Task: estimate the HSE06 on r²SCAN geometries result for an O atom (neighbours In at 2.09 Å (which has 6 O), In at 2.11 Å (3 O), In at 2.12 Å (5 O); 3.29 Å from the defect) at an O vacancy holding one H (charge 0; as H on metal; the missing O was bonded to 1 In and 2 Zn; nearest metals Zn at 1.6 Å, Zn at 2.0 Å, In at 2.1 Å, Zn at 3.8 Å and In at 4.0 Å) in amorphous InGaZnO4 of low density (5.24 g/cm³) (remark: a learned potential made the glass; it may ionize in a larger cell; this form is never the stable one in HSE06).
Answer: s-channel spin population in the atom's projector augmented-wave sphere 0.011 electrons and atomic p spin population (PAW sphere) 0.052 electrons